Simulation summary

isolated neutral V–Zn atom pair, lowest-energy spin-unrestricted solution found / scalar-relativistic r²SCAN / expectation value of S² at a separation of 0.6 Å: 3.77 / expectation value of S² at a separation of 0.7 Å: 3.77 / expectation value of S² at a separation of 0.8 Å: 3.77 / expectation value of S² at a separation of 0.9 Å: 3.77 / expectation value of S² at a separation of 1 Å: 3.76 / expectation value of S² at a separation of 1.1 Å: 8.76
amorphous ternary oxide containing gallium and zinc in a mole ratio of 1 to 1, H atom (neighbours Ga at 1.60 Å (which has 3 O), Ga at 1.97 Å (4 O); nearest O at 2.30 and 2.52 Å) at an O vacancy holding one H (charge 0; as H on metal; the missing O was bonded to 3 Ga; nearest metals Ga at 1.8 Å, Ga at 1.9 Å, Ga at 2.3 Å, Zn at 3.1 Å and Zn at 3.2 Å) / r2SCAN meta-GGA (remark: not checked against measurements; a learned potential made the glass; this form is never the stable one in HSE06) / isotropic part of the ¹H hyperfine tensor: 6.7 MHz / smallest-magnitude eigenvalue of the ¹H hyperfine matrix: 4.7 MHz / middle eigenvalue of the ¹H hyperfine matrix (ordered by magnitude): 5.7 MHz / ¹H A-tensor principal value (largest by absolute value): 9.7 MHz